Within r²SCAN+rVV10, the (010) surface of BaZnCl4 (Pbcn) (top layer 2 Cl, then Zn) is found to have a surface energy of 0.34 J/m2.

The (110) surface of Ag2CdGeS4 (Pna2_1) (top layer S, then Ag3GeS) was studied in DFT (r2SCAN), where its surface energy equals 0.41 J/m2.

Within DFT (r2SCAN), the (001) surface of Mg4TiN4 (P-1) (top layer half a layer of Mg, then N) is found to have a surface energy of 1.78 J/m2.

Within r²SCAN+U, the (010) surface of Na3Mn2SbO6 (C2/m) (top layer NaMn, then 2 O) is found to have a surface energy of 0.93 J/m2.

Within DFT (r2SCAN), the (101) surface of CaMgGe (Pnma) (top layer CaGe, then Ca) is found to have a surface energy of 0.89 J/m2.

The (011) surface of Na2S2O6·2H2O (Pnma) (top layer O, then O and Na) was studied in DFT (r2SCAN), where its surface energy equals 0.30 J/m2.

Within DFT (r2SCAN), the (010) surface of Tb3InS6 (Pnnm) (top layer Tb, then S and S) is found to have a surface energy of 0.94 J/m2.

Within r²SCAN+rVV10, the (10-2) surface of BiScS3 (P21/m) (ending in S over ScS) is found to have a surface energy of 0.45 J/m2.

The (31-1) surface of Sr2Ge3O8 (C2/m) (top layer O, then O and Ge) was studied in DFT (r2SCAN), where its surface energy equals 0.61 J/m2.

Within DFT (r2SCAN), the (111) surface of Ba2SnS3F2 (Pnma) (ending in half a plane of S over half a plane of S, half a plane of Sn, half a plane of S and Sn) is found to have a surface energy of 0.48 J/m2.

The (101) surface of Sn2MoO6 (P42/mnm) (ending in O over Sn, O, O and Mo) was studied in r²SCAN+U, where its surface energy equals 1.23 J/m2.

The (20-1) surface of Ti2MoC2 (C2/m) (top layer Mo, then Ti2C2) was studied in DFT (r2SCAN), where its surface energy equals 1.82 J/m2.

Within DFT (r2SCAN), the (010) surface of LaNiGa2 (Cmmm) (ending in Ga over La) is found to have a surface energy of 1.39 J/m2.

The (101) surface of strontium iron rhenium oxide (I4/m) (top layer half a layer of Fe, then O) was studied in DFT (r2SCAN), where its surface energy equals 1.09 J/m2.

Within DFT (r2SCAN), the (110) surface of cubic indium mononitride (top layer InN, then InN) is found to have a surface energy of 1.53 J/m2.

Within DFT (r2SCAN), the (011) surface of BaY2CuO5 (Pnma) (ending in Cu over 2 O) is found to have a surface energy of 1.07 J/m2.

Within DFT (r2SCAN), the (010) surface of HfZrO4 (P21/c) (ending in 2 O over HfZr) is found to have a surface energy of 1.41 J/m2.

The (111) surface of DyPd2Sn (Fm-3m) (top layer half a layer of Sn, then Pd) was studied in DFT (r2SCAN), where its surface energy equals 1.27 J/m2.

The (10-11) surface of MgAl2Si2 (P-3m1) (top layer Al, then Si) was studied in DFT (r2SCAN), where its surface energy equals 0.71 J/m2.

The (10-10) surface of β-strontium monoaluminate (P6_3) (top layer 2 O, then O) was studied in DFT (r2SCAN), where its surface energy equals 1.56 J/m2.

The (11-21) surface of BaAu5 (P6/mmm) (ending in half a plane of Au over BaAu4) was studied in DFT (r2SCAN), where its surface energy equals 0.70 J/m2.

Within r²SCAN+rVV10, the (111) surface of inverse perovskite Ba3PbO (Pm-3m) (top layer half a layer of O, then Ba3Pb) is found to have a surface energy of 0.79 J/m2.

Within r²SCAN+U, the (010) surface of MnGeO4 (Cmmm) (top layer O, then MnGeO2) is found to have a surface energy of 1.08 J/m2.

Within DFT (r2SCAN), the (10-10) surface of UPdGa (P-62m) (ending in half a plane of UPdGa over Ga) is found to have a surface energy of 1.57 J/m2.